compound, system, functional, remark, "core-level W 4f7/2 binding energy (from the Fermi level, calibrated to one measured line) [eV]", core-level W 4f7/2 binding-energy shift (relative to the substrate's own line) [eV]
clean W(110), "surface W atom (bonded to 10 W, and to F of the adsorbate; level with the adsorbate-free surface's top heavy atom; one of 5 alike) beside reacted SF4 (split into S (on W) and 4 × F (on W)), coverage = 0.88/nm2", PBEsol ΔSCF on r²SCAN+rVV10 geometries, "its lab check passed, but had no case like this; other products may be lower", 31.36, -0.03